Computed values

1. body-centered cubic W: r²SCAN near-Fermi-level density of states (DOS, window half-width ≈ 0.2 eV) 0.392 states/eV per atom, mean Fermi speed 8.738 10⁵ m/s, shear modulus (VRH average) 159.1 GPa, E_VRH 411.7 GPa, elastic stiffness constant C11 570.5 GPa, elastic stiffness constant C12 213.3 GPa; vs experiment: shear modulus 148 GPa (drawn), Young's modulus 411 GPa (fiber), C11 523 GPa (single crystal, 293 K), C12 198 GPa (cubic, single crystal, 293 K)